DFT results

With LDA, we obtain for FeMnSe2 (P-4m2, tetragonal) (+3% uniaxial strain along [001]) a density of states within about 0.2 eV of the Fermi level of 0.879 states/eV per atom, a mean Fermi velocity of 2.369 10⁵ m/s, a spin polarisation near the Fermi level of 6.05 % and a largest spin moment on one atom of 1.742 μB.
With r²SCAN-L, we obtain for HfNi3Si4 (Pm) (-3% biaxial strain in the (010) plane) a density of states within about 0.2 eV of the Fermi level of 0.443 states/eV per atom, an energy relative to the unstrained cell of 21.03 meV/atom and a mean in-plane stress, positive in tension of -7.916 GPa.
Calculations on RuAl3 (P63/mmc) with rSCAN yield a density of states within about 0.2 eV of the Fermi level of 0.250 states/eV per atom.
With BLYP, we obtain for Ba2IrPtSe6 (Fm-3m) (remark: doubtful) a density of states within about 0.2 eV of the Fermi level of 1.380 states/eV per atom.